Computed values

Q: What does GFN1-xTB (tight binding) give for Ga5AlP6 (space group Cm)?
A: The volume is 22.3 Å^3/atom.